Formula & Symmetry & System & Theory & Result \\
\hline
PbSnGeTe3 & P3m1 & - & r2SCAN+rVV10 & volume 30.9 Å³ per atom \\
rhombohedral NaNbO3 & R3c, No. 161 & - & r2SCAN & electronic permittivity 4.77; lowest optical vibration at Γ 101 cm⁻¹; highest vibration at Γ, with the longitudinal shift 916 cm⁻¹; mean frequency of the polar vibrations 155 cm⁻¹ \\
Fe2IrAu5 & P4/mmm & (001) surface & r2SCAN & surface energy 0.99 J/m² \\
rhombohedral LiBO2 & R-3m, No. 166 & - & HSE06, on the structure from r2SCAN, of the electrons alone, at long wavelengths & birefringence in HSE06 0.165; refractive index in HSE06 1.543 \\